[r2SCAN] monoclinic MgZnO2 in No. 8: average volume per atom = 11.8 Å³/atom
[MACE-MPA-0 (machine-learned potential)] Ba2RuPbS6 in P4/mmm: average volume per atom = 25.9 Å³/atom